First-principles data

formula, symmetry, case, functional, remark, result
BeGa2GeN4, No. 111, compare: mixture, RPBE against the same mixture relaxed again, -, energy in RPBE above the mixture of its competing phases 32 meV per atom
K6Ta3Nb3O12(BO3)4, No. 6, -, r²SCAN, -, calculated band gap 2.83 eV
Li16Cu5Al11, No. 217, -, r²SCAN, -, volume 14.4 Å³/atom
SrFe2O4, P21, -, r2SCAN+U, -, shear modulus 31 GPa; Young's modulus 80 GPa
Au3TiTa3O11, R-3c, (10-11) surface, r²SCAN, -, surface energy 0.99 J/m2
ordered FeTe1.5Se0.5, No. 6, -, r2SCAN+rVV10, -, density 8.02 g/cm³; cohesive energy 3.47 eV/atom
Cd2Te3I2Br2, No. 164, -, "Meep, on r2SCAN+D4 with the gap of HSE06", -, wire-grid extinction ratio at 193 nm 32.6 dB; wire-grid transmittance at 193 nm 28 %
KAl2SnBi3, R3m, temperature: 300, "Boltzmann equation in PET-MAD, on a structure that the potential relaxed and DFT didn't", -, "mean lattice thermal conductivity at 300 K by the Boltzmann equation in a learned potential 2.78 W/(m K); lattice thermal conductivity in its best direction at 300 K by the Boltzmann equation in a learned potential 3.61 W/(m K); lattice thermal conductivity in its worst direction at 300 K by the Boltzmann equation in a learned potential 1.14 W/(m K); ratio of the best direction's lattice thermal conductivity to the worst's at 300 K by the Boltzmann equation in a learned potential 3.17; mean lattice thermal conductivity with one isotope of each element at 300 K by the Boltzmann equation in a learned potential 2.80 W/(m K); mean width of the phonons, as a share of their frequency, at 300 K by the Boltzmann equation in a learned potential 1.36 %"
ZnBeTe2, P-4m2, temperature: 300, HSE06, -, lattice thermal conductivity along c at 300 K by the Boltzmann equation in HSE06 10.50 W/(m K); rise in the lattice thermal conductivity in HSE06 at 300 K with one isotope of each element 8.3 %
Cs3CdGaSe4, No. 19, temperature: 300, "Boltzmann equation in PET-MAD, on a structure that the potential relaxed and DFT didn't", -, "mean lattice thermal conductivity at 300 K by the Boltzmann equation in a learned potential 0.22 W/(m K); lattice thermal conductivity in its best direction at 300 K by the Boltzmann equation in a learned potential 0.32 W/(m K); lattice thermal conductivity in its worst direction at 300 K by the Boltzmann equation in a learned potential 0.16 W/(m K); ratio of the best direction's lattice thermal conductivity to the worst's at 300 K by the Boltzmann equation in a learned potential 1.94; mean lattice thermal conductivity with one isotope of each element at 300 K by the Boltzmann equation in a learned potential 0.22 W/(m K); mean width of the phonons, as a share of their frequency, at 300 K by the Boltzmann equation in a learned potential 7.20 %"
(103)-oriented RuOs2Al2Ge3 surface, No. 118, -, r²SCAN, may be polar, surface energy 1.85 J/m2
LaFeC, No. 131, -, r²SCAN, -, largest atomic moment 2.14 μB; magnetisation 0.00 T; size of the spin polarisation at Fermi level 0.00 %; lead of parallel spins over the best other order -159 meV per magnetic atom
(201)-oriented SnTe3 surface, No. 123, -, r2SCAN+rVV10, perhaps lowered by a distortion, surface energy 0.34 J/m2
BaEuF4, No. 141, -, r²SCAN, -, formation energy -4.12 eV/atom
(01-13)-oriented NaSr2Ta3O9 surface, No. 165, -, r²SCAN, -, surface energy 1.31 J/m2
Sr3Fe2TeO9, No. 164, -, r2SCAN+U, -, formation energy -2.35 eV/atom
Na2CaTa2Nb2O8, No. 38, -, HSE06, -, calculated least direct gap 2.42 eV
TeSeO4, Cc, -, r2SCAN+rVV10, -, net magnetic moment 0.00 μB/atom
rock-salt LuTe, Fm-3m, -, r2SCAN+rVV10, -, shear modulus 23 GPa; Young's modulus 63 GPa
Sn5TeS4, Cmc21, "temperature: 600, bands: hse06, carriers: holes, doping: 19", perturbation theory (r2SCAN), -, "electronic permittivity, as AMSET was given it 11.2"
ZnSiN2, I-42d, -, r²SCAN, -, calculated band gap 3.77 eV
SbB3O6, P213, -, HSE06, -, calculated least direct gap 6.38 eV; calculated band gap with spin-orbit coupling 6.25 eV; density 1.04 g/cm³; energy above competing phases 19 meV/atom
Na8Li(CN2)3(N3)3, R3m, -, r²SCAN, -, shear modulus 15 GPa; Young's modulus 39 GPa
KAgZnTe2, No. 62, temperature: 300, r2SCAN+rVV10, -, lattice thermal conductivity along c at 300 K by the Boltzmann equation in r2SCAN 0.59 W/(m K)
LaMg2SbO6, No. 146, "temperature: 300, grain: 20", "Boltzmann equation in PET-MAD, on a structure that the potential relaxed and DFT didn't", -, mean lattice thermal conductivity in grains of 20 nm at 300 K by the Boltzmann equation in a learned potential 1.84 W/(m K)
Li2PbSnTe3, No. 166, -, r2SCAN+rVV10, -, formation energy -0.71 eV/atom
MgSn2O3, Pnma, -, HSE06, -, calculated band gap 1.63 eV
Na5InSe4, No. 61, temperature: 300, "Boltzmann equation in PET-MAD, on a structure that the potential relaxed and DFT didn't", -, "mean width of the phonons, as a share of their frequency, at 300 K by the Boltzmann equation in a learned potential 12.51 %"
Ir2Pt6BeSi3, No. 115, -, r²SCAN, -, "highest zone-centre line's slope with pressure 3.79 cm⁻¹ per GPa; highest zone-centre line's Grüneisen parameter 2.01; highest Raman-active line's slope with pressure 3.79 cm⁻¹ per GPa; least Grüneisen parameter of a zone-centre line above 50 cm⁻¹ 1.28; bulk modulus under hydrostatic pressure 240 GPa; highest vibration at Γ, without the longitudinal shift 453 cm⁻¹"
Ge2Te3, No. 148, -, HSE06, -, calculated band gap 1.28 eV
ordered Mg0.75Zn0.25O, No. 221, -, the Bethe-Salpeter equation (on r2SCAN's bands), -, binding energy of the lowest singlet exciton by the Bethe-Salpeter equation 0.335 eV; height of the lowest singlet exciton above the lowest triplet 34.0 meV; best-polarised oscillator strength of the first bright exciton 2.8 per nm³; total oscillator strength of the first bright exciton 2.76 per nm³; separation of the lowest singlet from the first that isn't dark 0.000 meV; height of the first bright exciton above the lowest singlet 0.000 meV
ErLuH2O2, No. 115, -, r²SCAN, -, formation energy -2.52 eV/atom